- AuInS (P21/c): HSE06 + spin-orbit coupling S_undoped(900 K) with DOS scattering -271 μV K⁻¹
- Y2RhSbO7 (Imma): r2SCAN average LO phonon energy 57 meV
- CaC2-III (C2/m): r2SCAN energy above the convex hull 90 meV atom⁻¹, cohesive energy Ec 5.91 eV atom⁻¹, ρ_calc 2.20 g/cm³; vs lab value: density = 2.17 g/cm³ (III, X-ray density)
- CoNi4 (R-3m): r2SCAN rms atomic displacement of cobalt per Cartesian direction at 0 K 0.040 Å, rms atomic displacement of nickel per Cartesian direction at 0 K 0.039 Å
- copper gallium aluminum selenide (CuGaAl4Se8) (No. 111): r2SCAN (remark: signs depend on the cell's orientation) piezo coefficient d14 -2.5 pC/N, piezo coefficient d36 -1.6 pC/N
- Fe(SeO3)F (No. 14), T/K = 600: r2SCAN+U cubic anharmonicity of the forces at classical thermal amplitudes as a percentage of the harmonic term 23, four-phonon scattering as a percentage of all scattering of heat-carrying phonons 19, wave-like tunneling share of κL in percent 24
- silver manganese palladium oxide (AgMnPdO4) (No. 74), T/K = 600: r2SCAN+U lattice thermal conductivity along the a axis within a single 100 nm grain 2.2 W/m-K, intragranular κ_lat along the b axis (grain size 100 nm) 2.8 W/m-K, lattice thermal conductivity κL of an individual 100 nm crystallite along the c axis 1.5 W/m-K
- BaPb (Cmcm), electrons: r2SCAN + spin-orbit coupling (remark: The undoped crystal's own electrons and holes change the coefficient by 10 μV/K or more up to 10²¹ per cm³ at 300 K, up to 10²¹ at 600 K and up to 10²¹ at 900 K, and the second set's often at heavier doping and lower temperature too. Those values hang on the overlap, and on giving electrons and holes the same relaxation time. r2SCAN can close a real gap. HSE06 gives these bands no gap) 600 K Seebeck coefficient when doped to 1e+18 carriers per cubic centimeter -15 μV K⁻¹, 600 K Seebeck coefficient when doped to 1e+19 carriers per cubic centimeter -15 μV K⁻¹, 600 K Seebeck coefficient when doped to 1e+20 carriers per cubic centimeter -16 μV K⁻¹, 600 K Seebeck coefficient when doped to 1e+21 carriers per cubic centimeter -25 μV K⁻¹
- Bi4GeS7 (No. 8), electron carriers: r2SCAN + spin-orbit coupling (remark: The undoped crystal's own electrons and holes change the coefficient by 10 μV/K or more up to 10¹⁹ per cm³ at 600 K and up to 10¹⁹ at 900 K, and the second set's often at heavier doping and lower temperature too. Those values hang on the gap, and on giving electrons and holes the same relaxation time. r2SCAN usually makes a gap too narrow. HSE06 gives these bands a gap of 0.56 eV) largest ratio of power factor to scattering time at 900 K with a thermopower of at least 100 μV/K in magnitude 10 ×10¹⁰ W/(m K² s)
- SnTe2Se6 (No. 12): r2SCAN+rVV10 average on-site force constant of Sn 133 N/m, average on-site force constant of Te 116 N/m, average on-site force constant of Se 80 N/m
- potassium lanthanum telluride (KLaTe2) (No. 166): r2SCAN+rVV10 average on-site force constant of K 29 N/m, average on-site force constant of La 94 N/m, average on-site force constant of Te 65 N/m
- tetragonal TlInSe2: r2SCAN+rVV10 energy above the convex hull 0.0 meV atom⁻¹, cohesive energy Ec 3.27 eV atom⁻¹, ρ_calc 7.11 g/cm³, ΔHf (incl. SOC) -0.627 eV atom⁻¹; vs lab value: density = 7.18 g/cm³ (tetragonal, single crystal, 293 K)
- zinc manganese chromium telluride (ZnMnCr4Te8) (No. 216): HSE06 electronic contribution to the dielectric constant 11.5, index of refraction (n) 3.38, optical birefringence 0.000, sub-gap reflectivity R 0.296, optical polarizability 68.8 Å³ per formula unit
- cryolite-type Na3GaF6: r2SCAN strongest infrared line wavenumber 480 cm-1, highest infrared intensity among the vibrational modes 221 km/mol, total IR intensity 1742 km/mol, max. polar LO freq. 565 cm-1
- C18H26K2N2O4S4 (No. 2), holes in the valence band: HSE06 + spin-orbit coupling (remark: The holes are so heavy that they may hop rather than move in bands, which the calculation assumes) 300 K Seebeck coefficient when doped to 1e+18 carriers per cubic centimeter 691 μV K⁻¹, 300 K Seebeck coefficient when doped to 1e+19 carriers per cubic centimeter 492 μV K⁻¹, 300 K Seebeck coefficient when doped to 1e+20 carriers per cubic centimeter 292 μV K⁻¹, 300 K Seebeck coefficient when doped to 1e+21 carriers per cubic centimeter 80 μV K⁻¹
- Na2MnGe2Se6 (No. 140): r2SCAN+rVV10 rms displacement of Na along c at 298 K 0.349 Å, rms displacement of Na perpendicular to c at 298 K 0.179 Å, rms displacement of Mn along c at 298 K 0.105 Å, rms displacement of Mn perpendicular to c at 298 K 0.168 Å, rms displacement of Ge along c at 298 K 0.104 Å, rms displacement of Ge perpendicular to c at 298 K 0.135 Å